compound, symmetry, functional, density of states within about 0.2 eV of the Fermi energy [states/eV per atom]
TaNiAs, P-62m, HSE06 hybrid DFT, 0.376